Computed values

MACE-MPA-0 (machine-learned potential) run on As4 Cd1 Sn2 Zn1 (I-4, #82), at 3 gigapascals (remark: without LO-TO splitting) finished: highest zone-center phonon = 238 cm⁻¹
MS0 run on Ge2 Hf1 Ta2 Zr1 (I4mm, #107) finished: density of states within about 0.2 eV of the Fermi level = 0.447 states/eV per atom
DFT (PBEsol) run on Al2 Hf6 Pt1 (P-62m, #189) finished: lowest optical phonon at the zone centre (negative if imaginary) = 82.30 cm⁻¹
rVV10 run on Pt2Se3Te (P3m1), +2% uniaxial strain along [1-100], other dimensions held (remark: without LO-TO splitting) finished: highest zone-center phonon = 197 cm⁻¹
PBEsol+DMFT run on Ga1 Mn1 (Cmcm, #63) finished: largest lasting moment of a d shell in the paramagnet = 3.142 μB, largest instantaneous moment of a d shell = 3.385 μB
DFT-LDA run on Na2MnSnSe4 (I-4) finished: magnetic moment = 0.0 μB per atom
DFT-LDA run on Li2 Na2 O4 Sn1 (C2/m, #12), under uniaxial strain of +3% in the [100] direction finished: volume = 12 Å³ per atom
rev-vdW-DF2 run on niobium subcarbide (P-3m1, #164) finished: formation energy = -0.6 eV per atom; vs experimental value: Nb2C (phase not stated): formation enthalpy = -195 kJ/mol, or -0.6737 eV/atom (298 K)
PET-OMAD-S+D3(BJ) (machine-learned potential) run on Al2 Ga1 In1 Sb4 (I-4, #82) finished: bulk modulus = 53 GPa
MS-B86bl run on Ge9 Si1 (R3m, #160) finished: hole mass (harmonic mean over directions) = 0.070 m_e
r2SCAN meta-GGA run on F6 Na1 Rh1 (R-3, #148), -2.4% (0001) biaxial strain, out-of-plane dimension fixed finished: mean distance to the nearest neighbour = 1.915 Å, shortest distance from Rh to its first shell of neighbours = 1.866 Å, longest distance from Rh to its first shell of neighbours = 1.866 Å
r2SCAN meta-GGA run on Cd5 Se3 Te2 (C2/m, #12) finished: formation energy = -0.5 eV per atom